According to r2SCAN+rVV10, the etch step (*Ge)2GeF2 + HCl(g) → (*Ge)GeClF2 + *GeH (HCl breaking the Ge-Ge back bond; once the site has reacted with 1 HF) on H-Ge(111) surface with each top Ge atom singly terminated (1.25 nm² supercell) has a d(Ge–Cl) of the new bond in the product of 2.16 Å and a d(Ge–H) of the new bond in the product of 1.54 Å.